AlSeCl (space group Pmmn) (at 2 GPa) was studied in HSE06+D3, where its volume equals 20 Å^3/atom.

orthorhombic Nb3W6Ta2Mo (space group Immm) was studied in PET-MAD-S 1.6 (machine-learned potential), where its volume equals 17 Å^3/atom.

Within SevenNet-l3i5 (machine-learned potential), Al9In3N2 (space group P-3m1) is found to have a volume of 18 Å^3/atom.

orthorhombic Al3B4N5As2 (space group Imm2) was studied in PET-OMAD-S (machine-learned potential), where its volume equals 10 Å^3/atom.